First-principles data

BaSrCdBr6 (Imm2); GAM; mean clamped-ion dielectric constant 3.762; long-wavelength index of refraction (isotropic average) 1.940
ullmannite-type IrBiSe, using the IrBiS cell parameters; DFT-HSE06; calculated E$_g$ (direct) 1.710 eV
Nb2Ru (P-3m1), at 6 GPa; PET-OMAD-S (machine-learned potential); mean atomic volume 15.6 Å3/atom
Hf2TiSe4Te2 (P3m1); SG4; mean density of states in a window of roughly ±0.2 eV centred on E$_F$ 0.264 states/eV per atom
CuAuZnGeSe$_4$ (#82); DFT-r2SCAN; ΔH$_f$ -0.33 eV atom⁻¹
NbMo2 (Fmmm); vdW-DF2 (remark: without LO-TO splitting); highest phonon wavenumber at q = 0 (without LO–TO splitting) 216 cm⁻¹
YV$_2$Ga$_2$ (#139), at p = 5 GPa; DFT-r2SCAN; lowest ω$_{opt}$(Γ) (< 0 if imaginary) 151.4 cm⁻¹
RhNi (P4/mmm); vdW-DF2; mean density of states in a window of roughly ±0.2 eV centred on E$_F$ 2.019 states/eV per atom; mean Fermi velocity ⟨v$_F$⟩ 2.721 10⁵ m/s
MnNi$_5$ (#65), sheared by +2.25% between the [100] and [010] axes; PBEsol+DMFT; long-time d-shell moment in the paramagnet (maximum over sites) 3.485 μB; largest equal-time local magnetic moment of any d shell 3.657 μB
V4Ni (C2/m); MS-B86bl; calculated band gap E$_g$ 0.00 eV
Ba2SrPbS4 (P2/m); DFT-r2SCAN; mean clamped-ion dielectric constant 5.427; long-wavelength index of refraction (isotropic average) 2.330
PdInSb (#156); HSEsol+SOC; calculated band gap E$_g$ 0.00 eV